Computed values

* orthorhombic CaVO3 [Pnma]: r²SCAN+U average on-site force constant of Ca 113 N/m, average on-site force constant of V 338 N/m, average on-site force constant of O 187 N/m
* monoclinic Rb6AlSb3 [#11], electron transport: r²SCAN + SOC (remark: The undoped crystal's own electrons and holes change the coefficient by 10 μV/K or more up to 10¹⁸ per cm³ at 900 K, and the second set's often at heavier doping and lower temperature too. Those values hang on the gap, and on giving electrons and holes the same relaxation time. r2SCAN usually makes a gap too narrow. HSE06 gives these bands a gap of 0.89 eV) maximum S²σ/τ at 300 K 4.1 ×10¹⁰ W/(m K² s), maximum S²σ/τ at 600 K 10 ×10¹⁰ W/(m K² s), maximum S²σ/τ at 900 K 16 ×10¹⁰ W/(m K² s)
* CsZn2(BO3)Cl2 [R32]: r2SCAN Kurtz–Perry effective second-harmonic generation coefficient d_KP 0.42 pm/V, largest nonlinear optical coefficient d with fundamental and second harmonic polarised in the same direction 0.60 pm/V, Miller's delta 0.145 pm/V
* Eu2(CN2)Cl2 [C2/m]: r2SCAN (remark: without LO-TO splitting) ω_max(Γ) 2024 cm⁻¹